Compound & Symmetry & Case & Method & Remark & Result \\
\hline
3C-carborundum & #216 & potassium interstitial defect & DD-RSH-CAM & a lower state may be missing; this method missed its lab check on levels & FWHM at 300 K of the luminescence from hole capture by a centre of charge 0 0.32 eV \\
gas-phase reaction HfCl3(OEt) → HfCl3 + OEt & - & - & a collision-limit estimate on PBE0-D3(BJ) & not checked against measurements & log10 of the upper limit to the high-pressure-limit rate constant (s⁻¹) at 200 °C -35.3; log10 of the upper limit to the high-pressure-limit rate constant (s⁻¹) at 300 °C -25.8; log10 of the upper limit to the high-pressure-limit rate constant (s⁻¹) at 400 °C -19.1 \\
2H-tungsten(IV) selenide & #194 & nitrogen interstitial defect & DD-RSH-CAM & not converged with the cell's size; a lower state may be missing; this method missed its lab check & charge-state transition level (+/0) referenced to the VBM 0.16 eV; charge-state transition level (+/0) under the CBM 1.35 eV \\
Ga2O3 in the amorphous phase & - & O atom (bonded to 3 Ga; 3.59 Å from the defect) at an O vacancy holding two H (charge 0; as two H on metals; the missing O was bonded to 3 Ga; nearest metals Ga at 1.8 Å, Ga at 1.8 Å, Ga at 2.5 Å, Ga at 3.1 Å and Ga at 3.5 Å) & LAK on r2SCAN geometries & such values missed their lab check; a learned potential made the glass & ¹⁷O QCC (C_Q) 4.61 MHz \\
Al3Ti & I4/mmm & W on Al's site, the 4d Al site, D022 structure & LAK + defect scattering theory & not checked against measurements & Δρ_0,avg/c in the dilute limit 43.3 μΩ cm per at.% \\
CCHCH2CC on Ir(111) & - & - & rev-vdW-DF2 & - & Bader net charge Q_ads -0.71 e; ΔΦ upon adsorption (1 adsorbate per 1.03 nm²) -0.81 eV; ω_max of the adsorbate (harmonic) 3035 cm^-1 \\
elemental silicon & - & substitutional nitrogen impurity adjacent to a substitutional aluminum impurity, charge -1, spin 1/2, about Cs symmetry, nucleus: Al with 1 N at 1.95 Å and 3 Si at 2.45 to 2.50 Å, part of the defect, 3.67 Å from the atom with the most spin & DD-PBE0 on HSE06 geometries & - & e²qQ/h of ²⁷Al -3.05 MHz; atomic spin population (Voronoi partitioning) 0.013 electrons \\
NO on W(110) & - & - & r2SCAN+rVV10//rev-vdW-DF2 & the same calculation in rev-vdW-DF2 missed its lab check on binding energies; some starts fell apart, so it may be short-lived & harmonic Gibbs free energy of adsorption at 10 Pa and 200 °C -2.70 eV; harmonic Gibbs free energy of adsorption at 10 Pa and 300 °C -2.44 eV; harmonic Gibbs free energy of adsorption at 10 Pa and 400 °C -2.18 eV \\
single Cs atom on freestanding 1H-MoS2 monolayer with one S vacancy in the top S layer & - & relaxed adsorption geometry, approach from above, periodic sheet of 80 atoms & r2SCAN+rVV10 & - & HOMO energy relative to the vacuum level on the atom's side -4.43 eV; LUMO energy referenced to vacuum at the atom-bearing face -3.85 eV \\
the gas-phase dissociative ionization e⁻ + GaF(NH2) → GaF + NH2⁺ + 2 e⁻ & - & - & r2SCAN-D4//ωB97X-D3(BJ) & not checked against measurements & 0 K thermochemical limit for the reaction 12.34 eV \\
the gas-phase reaction In(OiPr)3 + H2S → In(OiPr)2(SH) + iPrOH & - & - & transition-state theory on ωB97M-V//PBE0-D3(BJ) & not checked against measurements; the reactants first form a complex; the barrier from the reactants' complex may be much higher & base-10 logarithm of the per-molecule reaction rate in s⁻¹ at 200 °C and p(co-reactant) = 100 Pa 6.5; base-10 logarithm of the per-molecule reaction rate in s⁻¹ at 300 °C and p(co-reactant) = 100 Pa 5.8; base-10 logarithm of the per-molecule reaction rate in s⁻¹ at 400 °C and p(co-reactant) = 100 Pa 5.3 \\
SiPh(OMe)3 adsorbed on TiN(111), with a full layer of O in the places of the next N, and H on one O in three & - & molecular adsorbate, areal density 0.62 nm⁻² & vdW-DF2 & not checked against measurements; an idealized termination & energy of adsorption, negative when adsorption is favorable -1.19 eV \\